- Fe7Ni in C2/m, -1% biaxial strain in the (001) plane: DFT (LDA) cell parameter a 9.020 Å, cell parameter along the b axis 7.720 Å, cell length c 2.388 Å, density 9.104 g/cm3, mean NN distance 2.356 Å, shortest Ni–X distance (X in the first shell) 2.380 Å
- zinc-blende InSb: DFT-PBE cell parameter a 6.636 Å, density 5.377 g/cm3, mean NN distance 2.873 Å, shortest Sb–X distance (X in the first shell) 2.873 Å, longest center-to-vertex distance in the Sb coordination polyhedron 2.873 Å [observed: a = 6.479 Å (cubic), density 5.775 g/cm³ (298 K)]
- monoclinic InGaAsSb in Pm: DFT-r2SCAN cell parameter a 7.522 Å, cell parameter along the b axis 4.319 Å, cell length c 7.528 Å, density 5.504 g/cm3, mean NN distance 2.580 Å, angle β between the conventional lattice vectors a and c 109.9 degrees
- tetragonal Ti$_{7}$C$_{3}$N$_{4}$ in I4mm, at 1.5 gigapascals: DFT-PBEsol cell parameter a 2.994 Å, cell length c 29.69 Å, density 5.332 g/cm3, mean NN distance 2.106 Å, shortest N–X distance (X in the first shell) 2.089 Å, longest center-to-vertex distance in the N coordination polyhedron 2.139 Å